formula & symmetry & method & formation energy [eV per atom] \\
\hline
NiC$_2$N$_2$H$_8$(C$_2$O$_4$) & #12 & r²SCAN+rVV10 & -0.63 \\
Mn$_2$NCl & #164 & r²SCAN+U+rVV10 & -0.78 \\
cubic K$_2$MnF$_6$ & - & DFT-r2SCAN & -3.00 \\
LaMn2Ni3 & Pmma & DFT-r2SCAN & -0.22 \\
YCI & #12 & DFT-PBE & -0.88 \\
CsGaCl$_4$ & #88 & optB86b-vdW & -1.69 \\
Ra$_2$AlNbO$_6$ & #225 & DFT-r2SCAN & -3.08 \\
KLiMoO$_4$ & #198 & DFT-r2SCAN & -2.30 \\
PtF$_3$ & #148 & DFT-PBE & -1.11 \\
ZrRh$_2$Si$_2$ & #139 & DFT-r2SCAN & -1.05 \\
TiNbMo & #164 & DFT-PBE & -0.01 \\
Ba$_3$MgPa$_2$O$_9$ & #164 & DFT-r2SCAN & -3.48 \\
MgB$_4$O$_7$ & #31 & DFT-r2SCAN & -2.61 \\
LiNi$_2$FeO$_4$ & #10 & r²SCAN+U & -1.56 \\
Fe$_3$TiO$_6$ & #1 & r²SCAN+U & -2.10 \\
KMoCl4 & C2 & rev-vdW-DF2 & -1.42 \\